Computed values

cubic Al3Rh (space group Pm-3m, No. 221), uniaxially strained by +1% along [111] by revTPSS -> mean atomic volume 14.3 Å³ per atom
monoclinic SnTiS2Se2 (space group P2/m, No. 10) by PBE+D3(BJ) -> cell length a 5.784 Å, b lattice parameter 3.558 Å, lattice constant c 6.396 Å, density ρ 4.904 g/cm3, avg. NN distance r_NN 2.509 Å, β angle of the conventional unit cell 91.17 deg
TiSiO4 (space group P321) by LDA -> lowest zone-center optical phonon frequency (negative if imaginary) -35.29 1/cm
trigonal Ge3S2Se4 (space group P3m1, No. 156) by PBE+D3(BJ) -> enthalpy of formation -0.20 eV/atom